Within r2SCAN meta-GGA, hexagonal Nb3PdS6 (space group P6322) is found to have a ρ_calc of 5.28 g/cc, an E_compound − E_competing phases of 5 meV per atom, a cohesive energy (E_coh) of 5.25 eV per atom and a density of states at the Fermi level of 0.71 per eV per atom.
Within r2SCAN meta-GGA, Sr2ZnTeO6 (space group P21/c) is found to have a ρ_calc of 6.14 g/cc, an E_compound − E_competing phases of 5 meV per atom and a cohesive energy (E_coh) of 4.66 eV per atom.
Within r2SCAN meta-GGA, orthorhombic Ca3Ga9Li2 (space group Immm) is found to have a ρ_calc of 4.76 g/cc, an E_compound − E_competing phases of 6 meV per atom, a cohesive energy (E_coh) of 3.00 eV per atom and a density of states at the Fermi level of 0.23 per eV per atom.
LiV4O10 (space group Pmn21) was studied in r²SCAN+U, where its ρ_calc equals 3.35 g/cc and its E_compound − E_competing phases equals 23 meV per atom.
orthorhombic NiSn3Y (space group Pbcm) was studied in r2SCAN meta-GGA, where its ρ_calc equals 7.41 g/cc, its E_compound − E_competing phases equals 47 meV per atom, its cohesive energy (E_coh) equals 4.11 eV per atom and its density of states at the Fermi level equals 0.46 per eV per atom.
Within r²SCAN+rVV10, trigonal H2Mg5O6 (space group P-3m1) is found to have a ρ_calc of 3.21 g/cc, an E_compound − E_competing phases of 17 meV per atom and a cohesive energy (E_coh) of 4.95 eV per atom.
Within r2SCAN meta-GGA, monoclinic Ca4MgO5 (space group C2/m) is found to have a ρ_calc of 3.40 g/cc, an E_compound − E_competing phases of 64 meV per atom and a cohesive energy (E_coh) of 5.53 eV per atom.
Within r2SCAN meta-GGA, hexagonal Ge6LaMn6 (space group P6/mmm) is found to have a ρ_calc of 7.62 g/cc and a cohesive energy (E_coh) of 3.79 eV per atom.
monoclinic As2S2Te (space group C2) was studied in r²SCAN+rVV10, where its ρ_calc equals 4.52 g/cc, its E_compound − E_competing phases equals 44 meV per atom and its cohesive energy (E_coh) equals 3.04 eV per atom.
tetragonal Bi2NdNi2 (space group P4/nmm) was studied in r2SCAN meta-GGA, where its ρ_calc equals 10.46 g/cc, its E_compound − E_competing phases equals 131 meV per atom and its density of states at the Fermi level equals 0.43 per eV per atom.
Within r2SCAN meta-GGA, orthorhombic Co2MnSn3 (space group Cmmm) is found to have a ρ_calc of 8.19 g/cc, an E_compound − E_competing phases of 83 meV per atom, a cohesive energy (E_coh) of 3.75 eV per atom and a density of states at the Fermi level of 0.32 per eV per atom.
Within r2SCAN meta-GGA, triclinic Li3MoO4 (space group P-1) is found to have a ρ_calc of 4.18 g/cc, an E_compound − E_competing phases of 20 meV per atom and a cohesive energy (E_coh) of 4.96 eV per atom.
Within r²SCAN+rVV10, CaSb4Te7 (space group P-3m1) is found to have a ρ_calc of 5.98 g/cc, an E_compound − E_competing phases of 21 meV per atom and a cohesive energy (E_coh) of 2.98 eV per atom.
Within r2SCAN meta-GGA, cubic MoTa2Tc (space group Fm-3m) is found to have a ρ_calc of 14.17 g/cc, an E_compound − E_competing phases of 7 meV per atom, a cohesive energy (E_coh) of 7.34 eV per atom and a density of states at the Fermi level of 0.56 per eV per atom.
B2 BeTi was studied in r2SCAN meta-GGA, where its ρ_calc equals 3.76 g/cc, its E_compound − E_competing phases equals 27 meV per atom, its cohesive energy (E_coh) equals 4.40 eV per atom and its density of states at the Fermi level equals 0.24 per eV per atom.
tetragonal AsBa4OSb (space group I4mm) was studied in r²SCAN+rVV10, where its ρ_calc equals 5.24 g/cc, its E_compound − E_competing phases equals -5 meV per atom and its cohesive energy (E_coh) equals 4.33 eV per atom.
Within r2SCAN meta-GGA, cubic Ti3V (space group Fm-3m) is found to have a ρ_calc of 4.79 g/cc, an E_compound − E_competing phases of -6 meV per atom, a cohesive energy (E_coh) of 4.69 eV per atom and a density of states at the Fermi level of 0.90 per eV per atom.
itsiite (B2Ba2CaO14Si4) was studied in r2SCAN meta-GGA, where its ρ_calc equals 3.62 g/cc, its E_compound − E_competing phases equals -13 meV per atom and its cohesive energy (E_coh) equals 6.47 eV per atom.
monoclinic HfSe4Ta (space group C2/m) was studied in vdW-DF3-opt2, where its ρ_calc equals 8.15 g/cc, its E_compound − E_competing phases equals 33 meV per atom and its density of states at the Fermi level equals 0.34 per eV per atom.
hexagonal Fe9Ge7Pb2 (space group P6/mmm) was studied in r2SCAN meta-GGA, where its ρ_calc equals 8.38 g/cc, its E_compound − E_competing phases equals 152 meV per atom, its cohesive energy (E_coh) equals 4.05 eV per atom and its density of states at the Fermi level equals 0.43 per eV per atom.
Within r2SCAN meta-GGA, rhombohedral Co2Fe3 (space group R-3m) is found to have a ρ_calc of 8.27 g/cc, an E_compound − E_competing phases of 33 meV per atom, a cohesive energy (E_coh) of 4.85 eV per atom and a density of states at the Fermi level of 0.42 per eV per atom.
Within r2SCAN meta-GGA, cubic Cr3V (space group Fm-3m) is found to have a ρ_calc of 6.70 g/cc, an E_compound − E_competing phases of 37 meV per atom, a cohesive energy (E_coh) of 3.75 eV per atom and a density of states at the Fermi level of 0.61 per eV per atom.
monoclinic Br5Cs2Li3 (space group C2/m) was studied in r²SCAN+rVV10, where its ρ_calc equals 3.75 g/cc, its E_compound − E_competing phases equals 7 meV per atom and its cohesive energy (E_coh) equals 3.24 eV per atom.
Within r2SCAN meta-GGA, orthorhombic O16Sn7Ti (space group Immm) is found to have a ρ_calc of 6.61 g/cc, an E_compound − E_competing phases of 15 meV per atom and a cohesive energy (E_coh) of 5.08 eV per atom.